Simulation summary

Crystal & Case & Functional & Remark & Shortest bond from adsorbate F to surface O [Å] & Shortest hydrogen bond (O-H···F, from the surface's H to the acceptor) [Å] \\
\hline
atomic F adsorbed on hydroxylated α-Al2O3(0001), with 15.3 bridging OH per nm² & adsorbate loading of 0.73 per nm² & r²SCAN+rVV10 & at best metastable, as a reacted form is lower in r2SCAN+rVV10 & 2.05 & 1.81 \\